Calculated properties

gas-phase dissociative electron attachment e⁻ + Ni(MeCp)F → Ni(MeCp)⁻ + F; r²SCAN-D4//ωB97X-D3(BJ) (remark: not checked against measurements; a ground state's spin is unsure); 0 K thermochemical limit for the reaction 4.70 eV